## amorphous oxide of In and Ga in the atomic ratio 1:2, O atom (bonded to 1 In and 2 Ga; to 2 In and 1 Ga without the defect; 1.58 Å from the defect) at an O vacancy (charge +2; the missing O was bonded to 2 Ga; nearest metals Ga at 1.9 Å, Ga at 2.7 Å, Ga at 2.8 Å, In at 2.8 Å and Ga at 3.1 Å)
r²SCAN results
remark: not checked against measurements; a learned potential made the glass; without the cell's charged background, about 0.2 eV higher per unit of positive charge; with the core hole its sign may differ
initial-state contribution to the O 1s binding energy shift from the average over O atoms in the defect-free film: -0.20 eV
initial-state ΔBE(O 1s) vs. the same atom without the defect: -0.09 eV

## amorphous oxide of Ga and Zn in the atomic ratio 1:1, O atom (bonded to 1 Ga and 3 Zn; 3.13 Å from the defect) at an O vacancy (charge 0; the missing O was bonded to 1 Ga and 3 Zn; nearest metals Zn at 1.5 Å, Zn at 1.6 Å, Zn at 1.9 Å, Ga at 1.9 Å and Zn at 3.7 Å)
r²SCAN results
remark: not checked against measurements; a learned potential made the glass; with the core hole its sign may differ
initial-state contribution to the O 1s binding energy shift from the average over O atoms in the defect-free film: 0.09 eV
initial-state ΔBE(O 1s) vs. the same atom without the defect: 0.03 eV

## amorphous In-Zn oxide (In:Zn = 2:1), O atom (bonded to 4 In; 2.74 Å from the defect) at an O vacancy (charge +2; the missing O was bonded to 3 In; nearest metals In at 2.3 Å, In at 2.7 Å, In at 2.8 Å, Zn at 2.9 Å and Zn at 3.0 Å)
r²SCAN results
remark: not checked against measurements; a learned potential made the glass; includes a lasting rearrangement of the glass; without the cell's charged background, about 0.2 eV higher per unit of positive charge; with the core hole its sign may differ
initial-state contribution to the O 1s binding energy shift from the average over O atoms in the defect-free film: 0.36 eV
initial-state ΔBE(O 1s) vs. the same atom without the defect: 0.38 eV

## amorphous oxide of In and Ga in the atomic ratio 2:1, O atom (neighbours In at 2.09 Å (which has 5 O), In at 2.11 Å (6 O), In at 2.28 Å (6 O), In at 2.46 Å (6 O)), pristine, quenched model 6
r²SCAN results
remark: not checked against measurements; a learned potential made the glass
initial-state contribution to the O 1s binding energy shift from the average over O atoms in the defect-free film: -0.41 eV

## amorphous In-Ga-Zn oxide (In:Ga:Zn = 1:4:1), O atom (bonded to 3 Ga; 2.63 Å from the defect) at an O vacancy holding two H (charge +2; as one H on metal and a hydroxyl; the missing O was bonded to 2 Ga and 1 Zn; nearest metals Ga at 1.9 Å, Ga at 2.2 Å, Zn at 2.6 Å, Ga at 3.0 Å and Ga at 3.6 Å)
r²SCAN results
remark: not checked against measurements; a learned potential made the glass; without the cell's charged background, about 0.2 eV higher per unit of positive charge; with the core hole its sign may differ
initial-state contribution to the O 1s binding energy shift from the average over O atoms in the defect-free film: 0.40 eV
initial-state ΔBE(O 1s) vs. the same atom without the defect: 0.53 eV

## amorphous oxide of Ga and Zn in the atomic ratio 1:5, O atom (bonded to 4 Zn; 3.35 Å from the defect) at an O vacancy (charge 0; the missing O was bonded to 4 Zn; nearest metals Zn at 1.6 Å, Zn at 1.7 Å, Zn at 1.7 Å, Zn at 2.0 Å and Zn at 3.1 Å)
r²SCAN results
remark: not checked against measurements; a learned potential made the glass; with the core hole its sign may differ
initial-state contribution to the O 1s binding energy shift from the average over O atoms in the defect-free film: -0.45 eV
initial-state ΔBE(O 1s) vs. the same atom without the defect: 0.11 eV